{"compound": "Ta4WRu3", "space_group": "I4/mmm", "method": "DFT (PBEsol)", "remark": "without LO-TO splitting", "ω_max(Γ) [cm-1]": 210}
{"compound": "Mg2Bi2S4IBr", "space_group": "Cm", "method": "DFT (LDA)", "hole effective mass (harmonic mean over directions) [m_0]": 0.738, "mixing energy relative to MgBiS2Br and MgBiS2I in the C2/m structure [meV per atom]": -2.125}
{"compound": "monoclinic Ba2BiSbO6", "system": "+1% uniaxial strain along [100]", "method": "M06-SX", "calculated band-gap energy [eV]": 3.19}
{"compound": "Cd2HgMnS4", "space_group": "R3m", "method": "TM", "remark": "not the ground state", "total magnetic moment per atom [μB per atom]": 0.62}
{"compound": "Ru5Co", "space_group": "P4/mmm", "method": "DFT (PBEsol)", "calculated density [g/cc]": 12.15, "mean nearest-neighbour distance [angstrom]": 2.598, "unit-cell edge length a [angstrom]": 2.639, "unit cell dimension c [angstrom]": 11.08, "mean Ru-site bond distance (CN = 12) [angstrom]": 2.639}
{"compound": "double perovskite strontium aluminum tantalate", "space_group": "Fm-3m", "system": "at 2 GPa", "method": "DFT (PBEsol)", "wavenumber of the lowest-lying optical phonon at the Brillouin zone centre (negative if imaginary) [cm-1]": -51.12}
{"compound": "SnTi2Se6", "space_group": "C2/m", "method": "rVV10", "calculated density [g/cc]": 5.111, "mean nearest-neighbour distance [angstrom]": 2.593, "unit-cell edge length a [angstrom]": 12.56, "b-axis length [angstrom]": 3.701, "unit cell dimension c [angstrom]": 10.66, "conventional-cell β [°]": 115.5}
{"compound": "VW", "space_group": "Fd-3m", "system": "+1.5% biaxial strain in the (111) plane", "method": "DFT (r2SCAN)", "V/N [Å³ per atom]": 14.8}